Relaxed structures from a DFT study of Co(Me-amd)2 adsorbed on Si-terminated CoSi2(111) precovered with 6.1 Co per nm²

They can include metastable forms and reference structures, such as a clean host or a free molecule. Learned potentials proposed many of the starting structures, and made any amorphous part.

A slab (C8Co58H18N4Si96), relaxed in rev-vdW-DF2 with the first 72 atoms held:
184
Lattice="13.1029 0 0 -6.5515 11.3475 0 0 0 30" pbc="T T F"
Si 4.368 0 6
Si 10.919 0 6
Si 1.092 1.891 6
Si 7.643 1.891 6
Si -2.184 3.783 6
Si 4.368 3.783 6
Si 1.092 5.674 6
Si 7.643 5.674 6
Si -2.184 7.565 6
Si 4.368 7.565 6
Si -5.46 9.456 6
Si 1.092 9.456 6
Co 2.184 0 6.772
Co 8.735 0 6.772
Co -1.092 1.891 6.772
Co 5.46 1.891 6.772
Co 2.184 3.783 6.772
Co 8.735 3.783 6.772
Co -1.092 5.674 6.772
Co 5.459 5.674 6.772
Co -4.368 7.565 6.772
Co 2.184 7.565 6.772
Co -1.092 9.456 6.772
Co 5.459 9.456 6.772
Si 0 0 7.544
Si 6.551 0 7.544
Si 3.276 1.891 7.544
Si 9.827 1.891 7.544
Si 0 3.783 7.544
Si 6.551 3.783 7.544
Si -3.276 5.674 7.544
Si 3.276 5.674 7.544
Si 0 7.565 7.544
Si 6.551 7.565 7.544
Si -3.276 9.456 7.544
Si 3.276 9.456 7.544
Si 2.184 0 9.088
Si 8.735 0 9.088
Si -1.092 1.891 9.088
Si 5.46 1.891 9.088
Si 2.184 3.783 9.088
Si 8.735 3.783 9.088
Si -1.092 5.674 9.088
Si 5.459 5.674 9.088
Si -4.368 7.565 9.088
Si 2.184 7.565 9.088
Si -1.092 9.456 9.088
Si 5.459 9.456 9.088
Co 0 0 9.861
Co 6.551 0 9.861
Co 3.276 1.891 9.861
Co 9.827 1.891 9.861
Co 0 3.783 9.861
Co 6.551 3.783 9.861
Co -3.276 5.674 9.861
Co 3.276 5.674 9.861
Co 0 7.565 9.861
Co 6.551 7.565 9.861
Co -3.276 9.456 9.861
Co 3.276 9.456 9.861
Si 4.368 0 10.633
Si 10.919 0 10.633
Si 1.092 1.891 10.633
Si 7.643 1.891 10.633
Si -2.184 3.783 10.633
Si 4.368 3.783 10.633
Si 1.092 5.674 10.633
Si 7.643 5.674 10.633
Si -2.184 7.565 10.633
Si 4.368 7.565 10.633
Si -5.46 9.456 10.633
Si 1.092 9.456 10.633
Si 3.28 1.876 12.176
Si 9.818 1.881 12.181
Si -0.016 3.771 12.18
Si 6.545 3.769 12.164
Si 3.279 5.67 12.18
Si 9.815 5.65 12.177
Si -0.012 7.55 12.168
Si 6.537 7.555 12.178
Si 3.275 9.428 12.182
Si -3.287 9.457 12.179
Si -0.018 11.334 12.176
Si 6.542 11.337 12.168
Co 1.092 1.874 12.934
Co 7.624 1.888 12.946
Co 4.378 3.775 12.95
Co 1.083 5.674 12.94
Co 7.625 5.656 12.941
Co -2.192 7.55 12.933
Co 1.078 9.431 12.936
Co 4.371 11.331 12.943
Co 10.908 3.775 12.971
Co 4.372 7.552 12.986
Co 7.623 9.462 12.951
Co -2.191 11.344 12.979
Si 12.003 1.889 13.738
Si 2.185 3.779 13.721
Si 8.722 7.56 13.72
Si -1.105 9.458 13.748
Si 2.179 11.331 13.702
Si 5.452 1.874 13.777
Si 8.733 3.771 13.758
Si -1.102 5.658 13.752
Si 5.448 5.681 13.784
Si 2.2 7.563 13.767
Si 5.439 9.439 13.788
Si -4.355 11.343 13.77
Si 1.11 1.903 15.162
Si 7.636 1.851 15.191
Si 4.345 3.775 15.182
Si 1.101 5.645 15.167
Si 7.641 5.685 15.173
Si -2.225 7.546 15.16
Si 1.087 9.441 15.18
Si 7.637 9.43 15.18
Si 4.352 11.308 15.206
Si 10.915 3.772 15.275
Si 4.367 7.555 15.313
Si -2.185 11.34 15.295
Co 2.187 3.771 16.027
Co 8.716 7.55 16.025
Co 2.173 11.315 15.986
Co 12.023 1.848 16.054
Co 5.497 1.889 16.142
Co 8.703 3.752 16.097
Co -1.111 5.643 16.096
Co 5.458 5.655 16.137
Co 2.184 7.555 16.1
Co -1.108 9.419 16.073
Co -4.36 11.338 16.117
Co 5.42 9.47 16.154
Si 9.828 1.894 16.649
Si -0.052 3.757 16.838
Si 9.831 5.608 16.846
Si -0.058 11.324 16.822
Si 3.305 1.848 16.852
Si 3.289 5.706 16.881
Si 6.504 7.562 16.875
Si -3.246 9.487 16.875
Si 3.26 9.466 16.926
Si -0.025 7.541 17.079
Si 6.517 11.341 17.169
Si 6.58 3.712 17.29
Co 1.107 1.904 17.384
Co 4.348 3.775 17.407
Co 1.092 5.632 17.385
Co 7.648 5.668 17.398
Co -2.239 7.534 17.384
Co -5.439 9.433 17.392
Co 7.719 1.764 17.538
Co 1.053 9.478 17.481
Co 10.844 0.121 17.601
N 8.688 0.991 19.103
Co 2.609 10.378 19.134
C 10.142 1.236 19.162
H 10.159 3.387 19.172
H 4.862 7.883 19.343
H -1.35 2.641 19.431
N 10.7 0.017 19.531
N 0.965 9.403 19.457
H -0.709 10.652 19.634
C 10.682 2.549 19.658
N 2.957 8.591 19.795
H -1.047 8.944 19.941
C 1.699 8.34 20.003
H 3.805 6.677 20.116
H 0.246 6.782 20.099
C 4.081 7.743 20.107
C -0.303 9.746 20.1
H 12.628 0.592 20.197
H 6.968 1.095 20.323
H 5.713 10.198 20.283
C 8.02 1.403 20.359
C 5.288 11.201 20.42
H 8.048 2.5 20.477
C 1.078 7.182 20.703
H 10.54 2.642 20.75
H 1.808 6.382 20.872
H 4.513 8.01 21.087
H 8.494 0.938 21.245
H -0.176 9.918 21.184
H 4.965 11.32 21.469
H 0.665 7.49 21.679

A slab (C8Co58H18N4Si96), relaxed in rev-vdW-DF2 with the first 72 atoms held:
184
Lattice="13.1029 0 0 -6.5515 11.3475 0 0 0 30" pbc="T T F"
Si 4.368 0 6
Si 10.919 0 6
Si 1.092 1.891 6
Si 7.643 1.891 6
Si -2.184 3.783 6
Si 4.368 3.783 6
Si 1.092 5.674 6
Si 7.643 5.674 6
Si -2.184 7.565 6
Si 4.368 7.565 6
Si -5.46 9.456 6
Si 1.092 9.456 6
Co 2.184 0 6.772
Co 8.735 0 6.772
Co -1.092 1.891 6.772
Co 5.46 1.891 6.772
Co 2.184 3.783 6.772
Co 8.735 3.783 6.772
Co -1.092 5.674 6.772
Co 5.459 5.674 6.772
Co -4.368 7.565 6.772
Co 2.184 7.565 6.772
Co -1.092 9.456 6.772
Co 5.459 9.456 6.772
Si 0 0 7.544
Si 6.551 0 7.544
Si 3.276 1.891 7.544
Si 9.827 1.891 7.544
Si 0 3.783 7.544
Si 6.551 3.783 7.544
Si -3.276 5.674 7.544
Si 3.276 5.674 7.544
Si 0 7.565 7.544
Si 6.551 7.565 7.544
Si -3.276 9.456 7.544
Si 3.276 9.456 7.544
Si 2.184 0 9.088
Si 8.735 0 9.088
Si -1.092 1.891 9.088
Si 5.46 1.891 9.088
Si 2.184 3.783 9.088
Si 8.735 3.783 9.088
Si -1.092 5.674 9.088
Si 5.459 5.674 9.088
Si -4.368 7.565 9.088
Si 2.184 7.565 9.088
Si -1.092 9.456 9.088
Si 5.459 9.456 9.088
Co 0 0 9.861
Co 6.551 0 9.861
Co 3.276 1.891 9.861
Co 9.827 1.891 9.861
Co 0 3.783 9.861
Co 6.551 3.783 9.861
Co -3.276 5.674 9.861
Co 3.276 5.674 9.861
Co 0 7.565 9.861
Co 6.551 7.565 9.861
Co -3.276 9.456 9.861
Co 3.276 9.456 9.861
Si 4.368 0 10.633
Si 10.919 0 10.633
Si 1.092 1.891 10.633
Si 7.643 1.891 10.633
Si -2.184 3.783 10.633
Si 4.368 3.783 10.633
Si 1.092 5.674 10.633
Si 7.643 5.674 10.633
Si -2.184 7.565 10.633
Si 4.368 7.565 10.633
Si -5.46 9.456 10.633
Si 1.092 9.456 10.633
Si 3.271 1.868 12.179
Si 9.818 1.888 12.176
Si -0.016 3.755 12.182
Si 6.545 3.772 12.166
Si 9.825 5.649 12.178
Si 3.274 5.664 12.176
Si -0.001 7.549 12.167
Si 6.537 7.554 12.178
Si 3.267 9.434 12.179
Si -3.274 9.457 12.177
Si -0.016 11.338 12.179
Si 6.538 11.334 12.167
Co 7.631 1.893 12.947
Co 4.37 3.768 12.941
Co 1.085 5.663 12.937
Co 7.635 5.654 12.948
Co -2.172 7.553 12.931
Co 1.077 9.438 12.945
Co 7.632 9.465 12.937
Co 4.362 11.341 12.936
Co 1.086 1.855 12.952
Co 10.909 3.765 12.981
Co 4.357 7.551 12.976
Co -2.188 11.346 12.982
Si 2.177 3.763 13.724
Si -4.364 7.569 13.688
Si 5.45 9.441 13.746
Si 2.173 11.341 13.727
Si 5.45 1.873 13.774
Si 12.001 1.893 13.768
Si 8.737 3.783 13.775
Si -1.104 5.655 13.756
Si 5.457 5.674 13.756
Si 2.186 7.557 13.763
Si -1.11 9.46 13.768
Si -4.35 11.321 13.798
Si 1.103 1.857 15.184
Si 7.641 1.859 15.179
Si 4.329 3.757 15.168
Si 1.102 5.628 15.164
Si 7.672 5.718 15.195
Si -2.179 7.563 15.176
Si 7.628 9.443 15.19
Si 1.082 9.467 15.178
Si 4.325 11.341 15.162
Si 10.901 3.769 15.295
Si 4.35 7.541 15.282
Si -2.179 11.334 15.305
Co 2.173 3.747 16.032
Co -4.347 7.595 15.963
Co 2.17 11.339 16.038
Co 5.454 1.881 16.121
Co 11.985 1.886 16.11
Co 8.68 3.815 16.132
Co 5.486 5.627 16.094
Co -1.086 5.663 16.086
Co 2.193 7.544 16.106
Co -1.122 9.437 16.112
Co 5.451 9.455 16.075
Co -4.336 11.235 16.183
Si 6.499 7.543 16.686
Si 3.27 1.832 16.834
Si 9.841 5.625 16.786
Si 9.82 1.933 16.861
Si -0.054 3.773 16.876
Si 3.305 5.679 16.851
Si 3.304 9.403 16.877
Si -0.045 11.321 16.869
Si -0.042 7.547 17.103
Si 6.567 11.274 17.099
Si 6.588 3.863 17.32
Si -3.143 9.617 17.304
Co 10.889 0 17.381
Co 1.065 1.88 17.387
Co 7.624 1.885 17.399
Co 4.363 3.757 17.387
Co 1.113 5.645 17.38
Co 1.114 9.442 17.392
Co -2.297 7.539 17.467
Co 7.635 9.281 17.533
Co 7.683 5.838 17.56
H 2.665 0.328 19.224
N -2.824 9.882 19.238
Co -3.974 8.225 19.288
N 8.004 6.578 19.369
N -2.074 7.705 19.378
N 7.279 8.791 19.417
H -1.589 5.68 19.549
H 9.259 4.925 19.679
H -6.011 10.849 19.805
C -3.172 11.153 19.876
H 4.28 0.438 19.96
C -2.225 8.908 20.023
C -1.463 6.601 20.127
C 7.359 7.585 20.069
C 8.469 5.461 20.22
H -0.38 6.784 20.229
H 5.643 9.896 20.159
C 6.744 9.9 20.227
H 7.649 4.746 20.392
H -3.625 11.014 20.87
H -1.91 6.474 21.127
H -0.526 9.543 21.123
H 8.863 5.813 21.189
C -1.566 9.225 21.328
H 7.053 9.836 21.283
C 6.663 7.332 21.38
H 5.694 7.849 21.389
H 6.475 6.26 21.507
H -2.067 10.042 21.858
H -1.527 8.352 21.988
H 7.24 7.685 22.248

A slab (C8Co58H18N4Si96), relaxed in rev-vdW-DF2 with the first 72 atoms held:
184
Lattice="13.1029 0 0 -6.5515 11.3475 0 0 0 30" pbc="T T F"
Si 4.368 0 6
Si 10.919 0 6
Si 1.092 1.891 6
Si 7.643 1.891 6
Si -2.184 3.783 6
Si 4.368 3.783 6
Si 1.092 5.674 6
Si 7.643 5.674 6
Si -2.184 7.565 6
Si 4.368 7.565 6
Si -5.46 9.456 6
Si 1.092 9.456 6
Co 2.184 0 6.772
Co 8.735 0 6.772
Co -1.092 1.891 6.772
Co 5.46 1.891 6.772
Co 2.184 3.783 6.772
Co 8.735 3.783 6.772
Co -1.092 5.674 6.772
Co 5.459 5.674 6.772
Co -4.368 7.565 6.772
Co 2.184 7.565 6.772
Co -1.092 9.456 6.772
Co 5.459 9.456 6.772
Si 0 0 7.544
Si 6.551 0 7.544
Si 3.276 1.891 7.544
Si 9.827 1.891 7.544
Si 0 3.783 7.544
Si 6.551 3.783 7.544
Si -3.276 5.674 7.544
Si 3.276 5.674 7.544
Si 0 7.565 7.544
Si 6.551 7.565 7.544
Si -3.276 9.456 7.544
Si 3.276 9.456 7.544
Si 2.184 0 9.088
Si 8.735 0 9.088
Si -1.092 1.891 9.088
Si 5.46 1.891 9.088
Si 2.184 3.783 9.088
Si 8.735 3.783 9.088
Si -1.092 5.674 9.088
Si 5.459 5.674 9.088
Si -4.368 7.565 9.088
Si 2.184 7.565 9.088
Si -1.092 9.456 9.088
Si 5.459 9.456 9.088
Co 0 0 9.861
Co 6.551 0 9.861
Co 3.276 1.891 9.861
Co 9.827 1.891 9.861
Co 0 3.783 9.861
Co 6.551 3.783 9.861
Co -3.276 5.674 9.861
Co 3.276 5.674 9.861
Co 0 7.565 9.861
Co 6.551 7.565 9.861
Co -3.276 9.456 9.861
Co 3.276 9.456 9.861
Si 4.368 0 10.633
Si 10.919 0 10.633
Si 1.092 1.891 10.633
Si 7.643 1.891 10.633
Si -2.184 3.783 10.633
Si 4.368 3.783 10.633
Si 1.092 5.674 10.633
Si 7.643 5.674 10.633
Si -2.184 7.565 10.633
Si 4.368 7.565 10.633
Si -5.46 9.456 10.633
Si 1.092 9.456 10.633
Si 3.276 1.871 12.18
Si 9.819 1.889 12.175
Si -0.015 3.768 12.178
Si 6.544 3.77 12.164
Si 3.277 5.664 12.176
Si 9.822 5.656 12.175
Si -0.01 7.548 12.168
Si 6.533 7.551 12.178
Si 3.266 9.43 12.179
Si -3.279 9.457 12.181
Si -0.017 11.331 12.179
Si 6.54 11.337 12.169
Co 1.083 1.871 12.941
Co 7.628 1.888 12.942
Co 4.376 3.771 12.947
Co 1.088 5.67 12.938
Co 7.628 5.652 12.943
Co -2.181 7.557 12.945
Co 1.072 9.431 12.948
Co 7.627 9.46 12.938
Co 4.362 11.341 12.934
Co 10.912 3.771 12.975
Co 4.359 7.547 12.98
Co -2.184 11.341 12.982
Si 2.185 3.773 13.723
Si -1.101 5.66 13.749
Si 8.726 7.564 13.702
Si 2.172 11.337 13.72
Si 5.449 1.871 13.776
Si 12.001 1.894 13.759
Si 8.739 3.778 13.758
Si 5.455 5.675 13.774
Si 2.193 7.557 13.77
Si 5.445 9.439 13.75
Si -1.113 9.456 13.781
Si -4.355 11.335 13.768
Si 1.099 1.904 15.17
Si 7.64 1.852 15.171
Si 4.345 3.763 15.179
Si 1.109 5.637 15.165
Si 7.647 5.691 15.185
Si -2.21 7.555 15.193
Si 1.087 9.457 15.178
Si 7.639 9.456 15.188
Si 4.329 11.34 15.16
Si 10.913 3.77 15.281
Si 4.365 7.55 15.293
Si -2.188 11.333 15.304
Co 2.186 3.767 16.032
Co 8.713 7.578 15.988
Co 2.168 11.331 16.026
Co 5.453 1.872 16.129
Co 11.992 1.895 16.101
Co 8.698 3.781 16.098
Co 5.5 5.649 16.132
Co -1.088 5.685 16.08
Co 2.192 7.545 16.117
Co -1.133 9.415 16.137
Co 5.454 9.466 16.079
Co -4.372 11.327 16.108
Si 9.842 5.63 16.719
Si 6.497 7.564 16.792
Si 3.287 1.838 16.879
Si 9.832 1.932 16.855
Si -0.053 3.781 16.863
Si 3.314 5.696 16.865
Si -3.293 9.449 16.897
Si 3.299 9.408 16.865
Si -0.045 11.32 16.852
Si 6.539 11.325 17.078
Si -0.046 7.544 17.159
Si 6.584 3.822 17.264
Co 10.872 0.008 17.382
Co 1.086 1.899 17.389
Co 7.645 1.866 17.393
Co 4.358 3.768 17.399
Co 1.111 5.643 17.383
Co 1.098 9.447 17.391
Co 7.745 5.755 17.53
Co -2.298 7.497 17.542
Co 7.634 9.383 17.523
Co -4.049 8.346 19.232
N 8.243 6.506 19.302
N -2.612 7.085 19.427
H -1.418 10.435 19.373
N -5.509 9.617 19.503
H 6.154 6.585 19.558
H 0.956 1.085 19.731
H 5.686 8.759 19.696
H -0.833 8.116 19.846
N -3.409 10.071 19.864
C -3.691 6.498 20.042
H 5.726 10.502 19.973
C -4.605 10.568 19.993
H 4.293 0.493 20.065
C 7.038 6.298 20.14
C 6.28 9.56 20.147
C -2.16 10.746 20.126
H -0.804 6.399 20.291
C -1.429 7.306 20.282
H 6.928 5.232 20.395
C 1.537 0.55 20.516
H 2.402 1.164 20.788
H 7.074 6.896 21.067
H -1.77 10.473 21.122
H 6.367 9.387 21.235
H 8.949 4.826 21.282
H -1.712 7.581 21.311
H 0.878 0.451 21.393
C 9.507 5.772 21.356
H -2.555 5.533 21.6
H 9.08 6.346 22.192

A slab (C8Co58H18N4Si96), relaxed in rev-vdW-DF2 with the first 72 atoms held:
184
Lattice="13.1029 0 0 -6.5515 11.3475 0 0 0 30" pbc="T T F"
Si 4.368 0 6
Si 10.919 0 6
Si 1.092 1.891 6
Si 7.643 1.891 6
Si -2.184 3.783 6
Si 4.368 3.783 6
Si 1.092 5.674 6
Si 7.643 5.674 6
Si -2.184 7.565 6
Si 4.368 7.565 6
Si -5.46 9.456 6
Si 1.092 9.456 6
Co 2.184 0 6.772
Co 8.735 0 6.772
Co -1.092 1.891 6.772
Co 5.46 1.891 6.772
Co 2.184 3.783 6.772
Co 8.735 3.783 6.772
Co -1.092 5.674 6.772
Co 5.459 5.674 6.772
Co -4.368 7.565 6.772
Co 2.184 7.565 6.772
Co -1.092 9.456 6.772
Co 5.459 9.456 6.772
Si 0 0 7.544
Si 6.551 0 7.544
Si 3.276 1.891 7.544
Si 9.827 1.891 7.544
Si 0 3.783 7.544
Si 6.551 3.783 7.544
Si -3.276 5.674 7.544
Si 3.276 5.674 7.544
Si 0 7.565 7.544
Si 6.551 7.565 7.544
Si -3.276 9.456 7.544
Si 3.276 9.456 7.544
Si 2.184 0 9.088
Si 8.735 0 9.088
Si -1.092 1.891 9.088
Si 5.46 1.891 9.088
Si 2.184 3.783 9.088
Si 8.735 3.783 9.088
Si -1.092 5.674 9.088
Si 5.459 5.674 9.088
Si -4.368 7.565 9.088
Si 2.184 7.565 9.088
Si -1.092 9.456 9.088
Si 5.459 9.456 9.088
Co 0 0 9.861
Co 6.551 0 9.861
Co 3.276 1.891 9.861
Co 9.827 1.891 9.861
Co 0 3.783 9.861
Co 6.551 3.783 9.861
Co -3.276 5.674 9.861
Co 3.276 5.674 9.861
Co 0 7.565 9.861
Co 6.551 7.565 9.861
Co -3.276 9.456 9.861
Co 3.276 9.456 9.861
Si 4.368 0 10.633
Si 10.919 0 10.633
Si 1.092 1.891 10.633
Si 7.643 1.891 10.633
Si -2.184 3.783 10.633
Si 4.368 3.783 10.633
Si 1.092 5.674 10.633
Si 7.643 5.674 10.633
Si -2.184 7.565 10.633
Si 4.368 7.565 10.633
Si -5.46 9.456 10.633
Si 1.092 9.456 10.633
Si 3.278 1.872 12.181
Si 9.817 1.886 12.175
Si -0.014 3.767 12.177
Si 6.549 3.777 12.168
Si 3.276 5.662 12.175
Si 9.826 5.658 12.181
Si -0.007 7.544 12.164
Si 6.528 7.559 12.181
Si 3.264 9.425 12.18
Si -3.278 9.457 12.179
Si -0.018 11.326 12.179
Si 6.536 11.34 12.166
Co 1.083 1.871 12.944
Co 7.623 1.884 12.934
Co 4.381 3.773 12.95
Co 1.092 5.667 12.937
Co 7.63 5.669 12.942
Co -2.176 7.561 12.938
Co 7.629 9.467 12.934
Co 4.358 11.339 12.935
Co 10.914 3.767 12.973
Co 4.356 7.542 12.986
Co 1.072 9.424 12.953
Co -2.186 11.337 12.987
Si 2.188 3.772 13.726
Si 8.732 3.779 13.737
Si -1.097 5.66 13.739
Si 8.731 7.567 13.706
Si 5.443 9.437 13.745
Si 2.166 11.334 13.719
Si 5.446 1.87 13.774
Si 12.001 1.888 13.757
Si 5.455 5.674 13.782
Si 2.192 7.553 13.777
Si -1.111 9.457 13.785
Si -4.354 11.339 13.771
Si 1.098 1.895 15.175
Si 7.636 1.855 15.162
Si 4.346 3.766 15.183
Si 1.108 5.634 15.166
Si 7.621 5.678 15.202
Si -2.202 7.567 15.18
Si 1.076 9.447 15.187
Si 7.635 9.444 15.167
Si 4.321 11.329 15.161
Si 10.911 3.757 15.273
Si 4.36 7.543 15.302
Si -2.196 11.326 15.309
Co 2.188 3.767 16.035
Co 8.716 7.563 16.002
Co 2.152 11.328 16.023
Co 5.442 1.861 16.121
Co 11.984 1.887 16.104
Co 8.669 3.796 16.065
Co -1.088 5.682 16.067
Co 2.187 7.536 16.13
Co 5.444 9.454 16.07
Co -4.38 11.326 16.117
Co 5.514 5.644 16.157
Co -1.145 9.405 16.158
Si 9.844 5.633 16.614
Si 9.805 1.926 16.83
Si -0.059 3.78 16.849
Si 6.527 7.547 16.781
Si 3.281 1.838 16.872
Si 3.315 5.683 16.887
Si 3.289 9.408 16.856
Si -3.286 9.454 16.928
Si -0.06 11.314 16.864
Si 6.521 11.345 17.136
Si -0.041 7.541 17.22
Si 6.624 3.879 17.303
Co 10.856 0.004 17.381
Co 1.084 1.915 17.394
Co 7.611 1.874 17.373
Co 4.382 3.751 17.399
Co 1.107 5.633 17.389
Co 1.096 9.449 17.404
Co -2.284 7.479 17.521
Co 7.622 9.415 17.457
Co 7.867 5.795 17.678
Co -4.312 7.926 18.996
N -2.915 6.653 19.131
H 10.507 3.866 19.227
C 9.186 5.557 19.198
H 5.566 8.12 19.373
N 7.361 9.202 19.366
N 7.99 6.195 19.53
H 8.82 3.478 19.605
H -1.771 10.073 19.712
C 9.61 4.228 19.753
H 5.376 9.824 19.799
H 1.597 0.811 19.909
C 6.035 8.945 19.927
N -3.718 9.448 20.135
C -4.879 10.034 20.097
H -1.31 5.82 20.233
H -1.395 7.596 20.232
C -1.997 6.682 20.279
H 6.097 6.139 20.432
C -2.492 10.094 20.549
C 1.287 0.026 20.628
H 7.017 4.622 20.56
C 7.099 5.721 20.581
H 0.199 0.103 20.739
H 9.845 4.293 20.831
H -2.653 11.144 20.838
H 6.098 8.683 20.997
H -2.548 6.657 21.238
H -2.04 9.555 21.396
H 1.765 0.235 21.595
H 7.478 6.035 21.57
